{"compound": "gaseous Nb(NtBu)(NEt2)2", "system": "name: (tert-butylimido)bis(diethylamido)niobium", "method": "binary-encounter-Bethe (BEB) theory on G0W0 levels//ωB97X-D3(BJ)", "remark": "not checked against measurements", "electron collisional ionisation rate coefficient in a Maxwellian plasma with kT_e = 2 eV [m³/s]": 2.5e-15, "electron collisional ionisation rate coefficient in a Maxwellian plasma with kT_e = 3 eV [m³/s]": 1.4e-14, "electron collisional ionisation rate coefficient in a Maxwellian plasma with kT_e = 5 eV [m³/s]": 7.9e-14, "electron collisional ionisation rate coefficient in a Maxwellian plasma with kT_e = 10 eV [m³/s]": 3.7e-13}
{"compound": "the gas-phase addition CrO2Cl2 + HI → CrO(OH)Cl2I", "method": "CCSD(T)//ωB97X-D3(BJ)", "remark": "not checked against measurements; hybrids probably favor this open-shell state too much", "molar reaction enthalpy ΔrH at T = 298 K [kJ/mol]": -0.4}
{"compound": "gaseous Pb(OH)2", "system": "name: dihydroxolead", "method": "binary-encounter-Bethe (BEB) theory on G0W0 levels//ωB97X-D3(BJ)", "remark": "this method missed its lab check; too low, as an outer core shell is left out", "maximum of the total ionization cross section σ_ion(E) for electron collisions [Å²]": 8.39}
{"compound": "α-quartz SiO2", "space_group": "P3_221, No. 154", "system": "pair made of an interstitial sodium atom and germanium substituting for silicon, charge 0, spin 1/2, about C1 symmetry, nucleus: O with 1 Si at 1.60 Å, 1 Ge at 1.84 Å and 1 Na at 2.34 Å, 1.84 Å from the atom with the most spin", "method": "r2SCAN on HSE06 geometries", "remark": "this charge is never the stable one; in a test radical the isotropic part was over 25% off the all-electron value", "isotropic ¹⁷O HFCC [MHz]": -21.5, "axial component of the ¹⁷O hyperfine tensor, (A∥ − A_iso)/2 [MHz]": -4.37}
{"compound": "rock salt PbSe", "system": "interstitial boron atom", "method": "HSE06 + a hydrogenic model with r2SCAN's band mass", "remark": "a lower state may be missing; spin-orbit coupling matters here, and is left out; this method missed its lab check", "ε(+/0) − Ev [eV]": 0.72, "Ec − ε(+/0) [eV]": 0.00}
{"compound": "wurtzite BeO", "system": "calcium substituting for beryllium", "method": "r2SCAN", "remark": "may be far off, from a poor partition", "Bader charge on Ca for defect charge state q = 0 [e]": 1.48, "Bader charge on Ca for defect charge state q = -2 [e]": 1.36}
{"compound": "reaction Rh(EtCp)(CO)2* + H* → Rh(CO)2* + EtCpH* on Rh(111) precovered with 10.2 H per nm²", "system": "1.57 nm² cell, EtCpH: 1-ethylcyclopentadiene", "method": "r2SCAN+rVV10//rev-vdW-DF2", "remark": "the same calculation in rev-vdW-DF2 missed its lab check on clean surfaces' barriers; the barrier may be too high, as the path starts above the reactants' lowest state; the slab's lower magnetic state isn't used", "ΔE‡ from the separately adsorbed reactants [eV]": 1.95}
{"compound": "SiH2I2/Si(111):Cl, with each top-layer Si bonded to a single Cl", "system": "coverage 0.87 per nm², intact", "method": "ωB97M-V//r2SCAN+rVV10", "remark": "not checked against measurements", "adsorption energy E_ads (negative = exothermic) [eV]": -0.39}
{"compound": "V on Cu's site in amorphous Cu50Zr50", "system": "mean over sites", "method": "PBEsol on r2SCAN geometries", "remark": "the same calculation in r2SCAN missed its lab check; a learned potential made the glass; only 1 site gave a value; sites were chosen for an easy hop of the host's atom", "activation energy of the vacancy hop relative to that of Cu itself (difference in barriers minus vacancy binding) [eV]": -0.38}
{"compound": "hydroxylated (-111) surface of monoclinic ZrO2 with 4.5 bridging OH groups per nm²", "system": "surface Zr atom (bonded to 6 O, and to N of the adsorbate; 1.3 Å below the adsorbate-free surface's top heavy atom) beside the adsorbed product of the step O-H* + O-Zr(C5H5)(NMe2)2* → (O)2Zr(C5H5)(NMe2)* + HNMe2 (earlier: ZrCp(NMe2)3 binds at O-H and loses NMe2 as HNMe2), coverage 0.75 per nm²", "method": "HSE06 ΔSCF on r2SCAN+rVV10 geometries", "remark": "its lab check passed, but had no case like this; the product may have lower forms; less sure for a transition metal in a compound", "Zr 3d5/2 core-level shift with respect to the substrate line [eV]": -0.03}
{"compound": "amorphous In-Ga-Zn-O (In:Ga:Zn = 1:2:1)", "system": "O atom (bonded to 1 In, 1 Ga and 1 Zn; 3.93 Å from the defect) at an O vacancy holding two H (charge +2; as one H on metal and a hydroxyl; the missing O was bonded to 2 In, 1 Ga and 1 Zn; nearest metals Zn at 2.0 Å, In at 2.2 Å, In at 2.3 Å, Ga at 2.5 Å and In at 3.4 Å)", "method": "r2SCAN", "remark": "such values missed their lab check; a learned potential made the glass", "electric quadrupole coupling constant C_Q of the O-17 nucleus [MHz]": 5.20, "EFG asymmetry parameter η": 0.86}
{"compound": "(0001)-oriented α-Al2O3 with a hydroxylated surface (15.3 bridging OH sites/nm²)", "system": "band of the bend of OH bonded to two Al (the 6th highest in wavenumber of 7 such; 3 modes per cell) at the reacting site before the step O-H* + (O)2MoF4* → (O)3MoF3* + HF (earlier: MoF6 binds at O-H and loses F as HF, then the grafted group loses F as HF to another O-H), 1.4 nm² cell", "method": "rev-vdW-DF2", "remark": "not checked against measurements; less sure, as it couples to atoms that were held", "infrared band strength per cell for out-of-plane polarisation [km/mol]": 20}